Computed values

Randomly placed Au vacancies in AuAl (P21/m) (6.0 per 100 lattice sites, or 12% of the Au sites) was studied in DFT (PBEsol) (remark: the perfect host distorts too; a cell changed shape, which a film might not allow), where its shortest Au–Au distance equals 2.78 Å, its closest Au···Al contact equals 2.48 Å and its shortest Al–Al distance equals 2.69 Å.